Calculated properties

| Crystal | Space group | System | Method | Remark | Result |
|---|---|---|---|---|---|
| sapphire (Al2O3) | - | fluorine-on-oxygen substitution complexed with a fluorine-on-oxygen substitution, charge +1, spin 1/2, about C2 symmetry, nucleus: O with 4 Al at 1.86 to 2.03 Å, 1.86 Å from the atom with the most spin, mean of 2 alike | r2SCAN on HSE06 geometries | this charge is never the stable one | eQV_zz/h at the ¹⁷O nucleus 2.62 MHz; net unpaired spin inside the atomic Voronoi polyhedron 0.036 electrons |
| periclase (MgO) | - | titanium-on-magnesium substitution complexed with a scandium-on-magnesium substitution, charge +1, spin 1, about C2v symmetry, nucleus: O with 5 Mg at 2.10 to 2.13 Å and 1 Ti at 2.13 Å, 2.13 Å from the atom with the most spin, mean of 2 alike | r2SCAN on HSE06 geometries | - | eQV_zz/h at the ¹⁷O nucleus 0.69 MHz; net unpaired spin inside the atomic Voronoi polyhedron 0.033 electrons |
| monoclinic ZrO2 | P21/c | rhodium-on-zirconium substitution, charge -2, spin 1/2, about C1 symmetry, nucleus: O with 3 Zr at 2.04 to 2.20 Å, 4.63 Å from the atom with the most spin | r2SCAN on HSE06 geometries | this charge is never the stable one; the sign means little, as η is near 1 | eQV_zz/h at the ¹⁷O nucleus -0.80 MHz |
| monoclinic HfO2 | P21/c | tantalum-on-hafnium substitution complexed with an indium-on-hafnium substitution, charge -1, spin 1/2, about C1 symmetry, nucleus: O with 1 Hf at 2.01 Å, 1 Ta at 2.01 Å and 1 In at 2.24 Å, 2.01 Å from the atom with the most spin | DD-PBE0 on HSE06 geometries | the sign means little, as η is near 1 | eQV_zz/h at the ¹⁷O nucleus 1.41 MHz |
| ZrSiO4 | I41/amd | La on Zr's site next to interstitial H, charge -1, spin 1/2, about C1 symmetry, nucleus: O with 1 H at 0.99 Å, 1 Si at 1.68 Å, 1 Zr at 2.36 Å and 1 La at 2.57 Å, 2.36 Å from the atom with the most spin | DFT-HSE06 | this charge is never the stable one; the sign means little, as η is near 1 | eQV_zz/h at the ¹⁷O nucleus -6.28 MHz; electric field gradient asymmetry parameter 0.93 |
| quartz (SiO2) | P3221 | copper interstitial complexed with a tin-on-silicon substitution, charge 0, spin 1/2, about C1 symmetry, nucleus: O with 1 Si at 1.61 Å, 1 Cu at 1.97 Å and 1 Sn at 2.10 Å, 2.1 Å from the atom with the most spin | DD-PBE0 on HSE06 geometries | this charge is never the stable one; the sign means little, as η is near 1 | eQV_zz/h at the ¹⁷O nucleus -4.34 MHz |
| rutile GeO2 | P42/mnm | Ni on Ge's site, charge -2, spin 1, about D2h symmetry, nucleus: O with 2 Ge at 1.81 Å and 1 Ni at 1.99 Å, 1.99 Å from the atom with the most spin, mean of 4 alike | r2SCAN on HSE06 geometries | the sign means little, as η is near 1 | eQV_zz/h at the ¹⁷O nucleus -6.99 MHz |
| ordered Hf0.5Zr0.5O2 | Pc | titanium-on-hafnium substitution complexed with a carbon-on-oxygen substitution, polar orthorhombic phase, Hf and Zr in alternate (001) planes, charge +1, spin 1/2, on the O site with 2 Hf and 1 Zr at a mean 2.11 Å, about C1 symmetry, nucleus: O with 2 Zr at 2.00 to 2.08 Å and 1 Ti at 2.33 Å, 2.64 Å from the atom with the most spin | DD-PBE0 on HSE06 geometries | this charge is never the stable one; the sign means little, as η is near 1 | eQV_zz/h at the ¹⁷O nucleus -1.49 MHz |
| rutile TiO2 | P42/mnm | Ag on Ti's site, charge -2, spin 1/2, about C2h symmetry, nucleus: O with 2 Ti at 1.85 Å and 1 Ag at 2.12 Å, 2.12 Å from the atom with the most spin, mean of 2 alike | r2SCAN on HSE06 geometries | - | eQV_zz/h at the ¹⁷O nucleus -2.63 MHz; net unpaired spin inside the atomic Voronoi polyhedron 0.044 electrons |
| hafnon (HfSiO4) | - | phosphorus-on-silicon substitution complexed with an aluminum-on-silicon substitution, charge -1, spin 1/2, about C1 symmetry, nucleus: O with 1 P at 1.69 Å and 2 Hf at 2.11 to 2.17 Å, 1.69 Å from the atom with the most spin | r2SCAN on HSE06 geometries | this charge is never the stable one | eQV_zz/h at the ¹⁷O nucleus -4.00 MHz; net unpaired spin inside the atomic Voronoi polyhedron 0.168 electrons |
| monoclinic Ga2O3 | - | native gallium interstitial complexed with a nitrogen-on-oxygen substitution, charge +1, spin 1/2, on the O site with 3 Ga at a mean 1.87 Å, about Cs symmetry, nucleus: O with 3 Ga at 1.84 to 1.98 Å, 3.08 Å from the atom with the most spin, mean of 2 alike | r2SCAN on HSE06 geometries | this charge is never the stable one | eQV_zz/h at the ¹⁷O nucleus 5.72 MHz; net unpaired spin inside the atomic Voronoi polyhedron 0.075 electrons |